Calculated properties

LDA run on CsLi2Sb (R-3m) finished: electron band mass = 0.21 mₑ
WC run on monoclinic Pb3S2Se (No. 15) (remark: doubtful) finished: electron band mass = 0.12 mₑ
r2SCAN+D3(BJ)-ATM run on rhombohedral rubidium lithium indium bromide RbLi2InBr6 (No. 148) finished: electron band mass = 0.75 mₑ
GLLB-SC run on monoclinic Pb3SnSSe3 (No. 8) (remark: doubtful) finished: electron band mass = 0.21 mₑ
rVV10 run on SnPt3S8 (C2/m) finished: electron band mass = 0.38 mₑ
LDA run on MgPb3SnTe5 (R3m) finished: electron band mass = 0.13 mₑ
r²SCAN run on tetragonal RbMg4SbBi2 (No. 123) (remark: doubtful) finished: electron band mass = 0.37 mₑ
HSE run on trigonal yttrium silver sulfide YAgS2 (No. 164) finished: electron band mass = 0.63 mₑ